First-principles data

formula & case & method & remark & result \\
\hline
a 5-layer stack of WS2 in AbA CaC BcB CbC BcB stacking & sites lettered from the bottom, anions in capitals & r2SCAN+rVV10 & not checked against measurements & ⟨φ⟩_5 − ⟨φ⟩_4 (layer averages of the electrostatic potential at the atoms, numbered from the lowest layer) -6.9 mV; interlayer electron transfer from layer 4 up to layer 5 0.07 ×10¹² cm⁻² \\
5-layer stack of MoS2 in AbA BcB CaC BcB CbC stacking & sites lettered from the bottom, anions in capitals & r2SCAN+rVV10 & not checked against measurements & ⟨φ⟩_5 − ⟨φ⟩_4 (layer averages of the electrostatic potential at the atoms, numbered from the lowest layer) -7.6 mV; interlayer electron transfer from layer 4 up to layer 5 0.10 ×10¹² cm⁻² \\
a 6-layer stack of H-MoTe2 in AbA BcB CaC AbA BcB CaC stacking & sites lettered from the bottom, anions in capitals & r2SCAN+rVV10 & not checked against measurements & ⟨φ⟩_5 − ⟨φ⟩_4 (layer averages of the electrostatic potential at the atoms, numbered from the lowest layer) -53.4 mV; interlayer electron transfer from layer 4 up to layer 5 1.58 ×10¹² cm⁻²; ⟨φ⟩_6 − ⟨φ⟩_5 (layer averages of the electrostatic potential at the atoms, numbered from the lowest layer) -57.2 mV; interlayer electron transfer from layer 5 up to layer 6 1.64 ×10¹² cm⁻² \\
5-layer stack of BN in Ab Ca Ab Bc Ca stacking & sites lettered from the bottom, anions in capitals & r2SCAN+rVV10 & not checked against measurements & ⟨φ⟩_5 − ⟨φ⟩_4 (layer averages of the electrostatic potential at the atoms, numbered from the lowest layer) 94.0 mV; interlayer electron transfer from layer 4 up to layer 5 -2.94 ×10¹² cm⁻² \\
a 5-layer stack of WSe2 in AbA BcB CaC AcA CbC stacking & sites lettered from the bottom, anions in capitals & r2SCAN+rVV10 & not checked against measurements & ⟨φ⟩_5 − ⟨φ⟩_4 (layer averages of the electrostatic potential at the atoms, numbered from the lowest layer) -53.9 mV; interlayer electron transfer from layer 4 up to layer 5 1.49 ×10¹² cm⁻² \\